Crystal  Symmetry  Functional  Remark  Calculated E_gap [eV]  observed
Ba3Ir4Ga4 intermetallic  I-43m, #217  r2SCAN meta-GGA  -  0.00  -
cesium rubidium calcium antimonide CsRbCa2Sb2  P4mm, #99  r2SCAN+rVV10  -  2.00  -
magnesium aluminum vanadium oxide Mg30AlVO32  P4/mmm, #123  HSE06 hybrid DFT  -  0.73  -
GdCl3·6H2O  P2/c  HSE06 hybrid DFT  -  7.00  -
Sr2SiSe2S2  P21/m, #11  HSE06 hybrid DFT  -  3.23  -
Rh4Pt3Sn intermetallic  C2/m, #12  HSE06 hybrid DFT  -  0.00  -
Mg2AuZn intermetallic  P21/m, #11  r2SCAN meta-GGA  -  0.00  -
cesium lithium rhenium bromide CsLiReBr6  P-31c, #163  r2SCAN+rVV10  -  1.89  -
Ba2H3Br  P-3m1, #164  HSE06 hybrid DFT  -  3.09  -
Sc4TiRu5 intermetallic  P4/mmm, #123  r2SCAN meta-GGA  -  0.00  -
C7H17Br2MnNO4  P21  HSE06 hybrid DFT  -  5.11  -
potassium mercury fluoride K2Hg3F8  C2/m, #12  r2SCAN meta-GGA  -  2.46  -
BaMgH3F  Cmcm  HSE06 hybrid DFT  -  2.70  -
Sc4Ru5Al intermetallic  P4/mmm, #123  r2SCAN meta-GGA  -  0.00  -
CsGeI3  R3m, #160  HSE06 hybrid DFT  -  1.09  band gap 1.6 eV
Sr3Co2O4Cl2  I4/mmm  GW (G0W0@r2SCAN)  -  2.12  -
C18H8Ag3N3O3  C2/c, #15  HSE06 hybrid DFT  -  2.89  -
cesium mercury chromium bromide CsHgCrBr6  P312, #149  HSE06 hybrid DFT  -  3.03  -
Cs2MgVCl6  P-3m1  r2SCAN+U+rVV10  -  3.48  -
radium uranium nitride Ra4UN4  C2/m, #12  HSE06 hybrid DFT  -  0.00  -
Cs2AgAmI6  Fm-3m  HSE06 hybrid DFT  -  1.11  -
strontium ytterbium fluoride SrYbF5  C2/c, #15  HSE06 hybrid DFT  -  6.58  -
Y4O4Te3  Amm2, #38  HSE06 hybrid DFT  -  1.06  -
rhodium selenide Rh2Se3  R-3c, #167  HSE06 hybrid DFT  -  0.29  -
ordered CdTe0.5Se0.5  I-42d, #122  GW (G0W0@r2SCAN)  -  1.67  -
hexagonal TbInO3  P63cm, #185  HSE06 hybrid DFT  4f levels left out  3.52  -
EuNiGeH2  P63/mmc, #194  r2SCAN meta-GGA  -  0.00  -
Cs3Na3CdBr8  R-3m  HSE06 hybrid DFT  -  4.48  -
ordered Mg0.5Cd0.5Te  I-42d, #122  GW (G0W0@r2SCAN)  -  2.94  -
potassium titanium chloride KTi2Cl6  C2/m, #12  HSE06 hybrid DFT  -  0.98  -
barium platinum rhenium oxide Ba4PtRe2O12  C2/m, #12  r2SCAN meta-GGA  -  1.00  -
RbLiSiF6  P312  HSE06 hybrid DFT  -  9.32  -